Computed values

AgInSn (Cm), (010) surface, 6.4 Å film | PBEsol | electron work function 3.99 eV
Co2NiCu2Al5 (P4mm, #99) | PBEsol | formation energy -0.49 eV per atom